Formula; System; Functional; Remark; Result
Al vacancy near the interface of pseudomorphic Al0.25Ga0.75N on GaN(0001); 6.1 Å into the Al0.25Ga0.75N from interface 2, the N face, (000-1), of GaN against Al0.25Ga0.75N, at a site bonded to 4 N; DFT-r2SCAN; "one site in one model; one charge is only metastable; the defect moves or rebonds away from this site; a broken-symmetry spin state; the same calculation in HSE06 missed its lab check"; transition level above valence band of GaN (+2/+1) -0.06 eV
Ga_Si defect near the interface of SiO2 with the polar faces of GaN; 3.5 Å into the amorphous SiO2 from interface 1, the Ga face, (0001), of GaN against SiO2, at a site bonded to 4 O; DFT-r2SCAN; "one site in one model; the same calculation in HSE06 missed its lab check"; transition level above valence band of GaN (0/-1) 0.14 eV
a Ga vacancy near the interface of Al2SiO5 on GaN(0001); 4.1 Å into the GaN from interface 2, the N face, (000-1), of GaN against Al2SiO5, at a site bonded to 4 N; HISS; "one site in one model; the defect moves or rebonds away from this site; not converged with the cell's size; the same calculation in HSE06 missed its lab check"; "transition level above valence band of GaN (+3/+2) 1.24 eV; transition level above valence band of GaN (+2/0) 1.32 eV"
O_N defect near the interface of Si3N4 with the polar faces of GaN; 1.4 Å into the GaN from interface 1, the Ga face, (0001), of GaN against Si3N4; TASK; "one site in one model; one charge is only metastable; the same calculation in HSE06 missed its lab check"; transition level above valence band of GaN (+1/-1) 3.47 eV